Computed values

We ran r2SCAN with HSE06 band edges on a missing calcium atom (v_Ca) in Al2CaF2O8Sr5 in #42 and found that its ZPL (e⁻ capture at q = -1) is 4.52 eV, its structural relaxation energy after a defect of charge -1 captures an electron is 1.39 eV, its ⟨ħω⟩ (e⁻ capture, initial q = -1) is 54 meV, its S (Huang–Rhys, lower bound) for e⁻ capture at q = -1 is 25.7, its classical barrier for nonradiative electron capture in the -1 charge state is 1.77 eV and its PL peak position for radiative electron capture by the -1 charge state is 3.13 eV.